WMo3Se2Te6 in P3m1 / rev-vdW-DF2 / formation energy -0.29 eV/atom